{"compound": "Fe5AlS8", "space_group": "F-43m, No. 216", "method": "DFT (r2SCAN)", "net moment [μB per atom]": 0.9}
{"compound": "NaCaCu2H6", "space_group": "Fm-3m, No. 225", "method": "DFT (r2SCAN)", "net moment [μB per atom]": 0.0}
{"compound": "Mg2VIr3", "space_group": "P4/mmm, No. 123", "method": "DFT (r2SCAN)", "remark": "the magnetic order is undecided", "net moment [μB per atom]": 0.0}
{"compound": "Tl2GaGe3SiBO12", "space_group": "I-4", "method": "DFT (r2SCAN)", "net moment [μB per atom]": 0.0}
{"compound": "RbBiInCl6", "space_group": "F-43m, No. 216", "method": "DFT (r2SCAN)", "net moment [μB per atom]": 0.0}
{"compound": "In4Se2S", "space_group": "Pnnm, No. 58", "method": "r2SCAN+rVV10", "net moment [μB per atom]": 0.0}
{"compound": "InAlO3", "space_group": "C2/m, No. 12", "method": "DFT (r2SCAN)", "net moment [μB per atom]": 0.0}
{"compound": "RaPrCuS3", "space_group": "Cmcm, No. 63", "method": "r2SCAN+rVV10", "remark": "4f moments left out", "net moment [μB per atom]": 0.0}
{"compound": "Ag2AuTaS4", "space_group": "Pmn2_1, No. 31", "method": "r2SCAN+rVV10", "net moment [μB per atom]": 0.0}
{"compound": "Ge2SeS", "space_group": "P2_1/m, No. 11", "method": "optB86b-vdW", "net moment [μB per atom]": 0.0}
{"compound": "Co2Pt3O8", "space_group": "P4_332, No. 212", "method": "r2SCAN+U", "net moment [μB per atom]": 0.0}
{"compound": "Ag3SO4", "space_group": "P-3m1, No. 164", "method": "DFT (r2SCAN)", "net moment [μB per atom]": 0.0}
{"compound": "FeCo4Ni", "space_group": "P4/mmm", "method": "DFT (r2SCAN)", "net moment [μB per atom]": 1.8}
{"compound": "NaBe2AlO4", "space_group": "R-3m, No. 166", "method": "DFT (r2SCAN)", "net moment [μB per atom]": 0.0}
{"compound": "Zr2TiO3", "space_group": "P-6", "method": "DFT (r2SCAN)", "net moment [μB per atom]": 0.0}
{"compound": "Sr2Fe2O5", "space_group": "Ima2, No. 46", "method": "r2SCAN+U", "net moment [μB per atom]": 0.0}